First-principles data

At the PBEsol on r²SCAN+rVV10 geometries level, a freestanding (100)-oriented ZrO2 thin film 6 cation layers thick, cut from the ferroelectric orthorhombic Pca2_1 phase (1×2 surface cell, polar axis c, bare, 1 Ca on the Zr sublattice and 1 O vacancy per 51 Å² cell, defects in the middle layers) (remark: not checked against measurements; the doped film is only metastable; includes a rearrangement of a face) shows a solution energy (taking up rock-salt CaO and giving off monoclinic ZrO2) of 0.907 eV per Ca and a magnitude of the change on doping in the vacuum-level step of 0.35 eV.